| compound | symmetry | theory | mean distance from the Ti site to its 8 nearest neighbours [Å] |
|---|---|---|---|
| TaTiW2 | P2/m | GGA-PBEsol | 2.753 |
| CaTiPd4P4 | C2/m, No. 12 | r²SCAN | 2.782 |
| Pt4TiSi3 | Pm, No. 6 | GGA-PBEsol | 2.708 |
| PtNi3Ti2Si2 | Pm | GGA-PBE | 2.621 |
| Pd2CoNiTi2Si2 | Pm, No. 6 | GGA-PBEsol | 2.622 |
| Ti4Se3Te5 | Pm, No. 6 | r2SCAN+D3(BJ) | 2.905 |
| TiReSe4 | P21/m, No. 11 | PBE+D3(BJ) | 2.731 |
| TiS3 | P21/m, No. 11 | r2SCAN+D3(BJ) | 2.515 |